- CaAlO(BO3) in Ccc2: r2SCAN meta-GGA energy separation ΔE to the next valence band 0.00 eV
- CaSiO₃ in P2₁/c: r2SCAN meta-GGA energy separation ΔE to the next valence band 0.00 eV
- KLiSeCl6 in P312: r2SCAN+rVV10 energy separation ΔE to the next valence band 0.23 eV
- BaSe₃ in Pc: r2SCAN+rVV10 energy separation ΔE to the next valence band 0.34 eV
- CsTlB2Cl8 in R-3: r2SCAN+rVV10 energy separation ΔE to the next valence band 0.23 eV
- K3PH6 in Cmc21: r2SCAN meta-GGA energy separation ΔE to the next valence band 0.10 eV
- RbPdHBr₆ in P1̄: r2SCAN+rVV10 energy separation ΔE to the next valence band 0.25 eV
- C₃₀H₁₈F₄ in P1̄: r2SCAN+rVV10 energy separation ΔE to the next valence band 1.19 eV
- apatite-type Pb₅(PO₄)₃I: r2SCAN meta-GGA energy separation ΔE to the next valence band 0.79 eV
- NbBO₄ in I4̄: r2SCAN meta-GGA energy separation ΔE to the next valence band 0.00 eV
- CsNa2Be6(BO3)5 in C2: r2SCAN meta-GGA energy separation ΔE to the next valence band 0.00 eV
- natrotantite (Na₂Ta₄O₁₁): r2SCAN meta-GGA energy separation ΔE to the next valence band 0.00 eV
- Cs₂ThSe₃ in C2/m: r2SCAN+rVV10 energy separation ΔE to the next valence band 0.16 eV
- In₂SnMoO₈ in Cmmm: r2SCAN meta-GGA energy separation ΔE to the next valence band 0.39 eV
- Ba₅Bi₄ in Cmce: r2SCAN+rVV10 energy separation ΔE to the next valence band 0.40 eV
- FrTl(SO₄)₂ in R3̄: r2SCAN meta-GGA energy separation ΔE to the next valence band 0.00 eV
- Ba₅Ge₂N₆ in C2/c: r2SCAN meta-GGA energy separation ΔE to the next valence band 0.00 eV
- Cs2Ca2US6 in C2/m: r2SCAN+rVV10 energy separation ΔE to the next valence band 0.17 eV
- Bi2GeO5 in Pnma: r2SCAN meta-GGA energy separation ΔE to the next valence band 0.00 eV
- Ag5AuF4 in Cm: r2SCAN meta-GGA energy separation ΔE to the next valence band 0.28 eV
- LiTbSe₂ in R3̄m: r2SCAN meta-GGA energy separation ΔE to the next valence band 0.04 eV
- InAs in P42/mnm: r2SCAN+rVV10 energy separation ΔE to the next valence band 0.00 eV
- Ba₄SiP₄ in P4₂/nmc: r2SCAN+rVV10 energy separation ΔE to the next valence band 0.00 eV
- C₂₄H₁₆Cd₂N₁₄O₆ in P1̄: r2SCAN+rVV10 energy separation ΔE to the next valence band 0.04 eV
- Ba₃Se₂S in Immm: r2SCAN+rVV10 energy separation ΔE to the next valence band 0.00 eV
- K₂SrHfH₈ in I4̄: r2SCAN meta-GGA energy separation ΔE to the next valence band 0.00 eV
- TeSe in P2₁2₁2₁: r2SCAN+rVV10 energy separation ΔE to the next valence band 0.00 eV
- NaZnPSe₄ in I4̄: r2SCAN+rVV10 energy separation ΔE to the next valence band 0.17 eV
- Rb2AcNpO6 in Fm-3m: r2SCAN meta-GGA energy separation ΔE to the next valence band 0.00 eV
- Rh₃InSnS₂ in R3̄m: r2SCAN meta-GGA energy separation ΔE to the next valence band 0.00 eV
- C₁₀H₂₄Br₃HgN in P1̄: r2SCAN+rVV10 energy separation ΔE to the next valence band 0.11 eV
- CsTlGa₂Br₈ in R3̄: r2SCAN+rVV10 energy separation ΔE to the next valence band 0.28 eV